Calculated properties

DFT-LDA run on monoclinic Zr6CN3 [C2, #5] (remark: doubtful: it includes the strain energy of another functional's geometry) finished: E_form = -1.69 eV per atom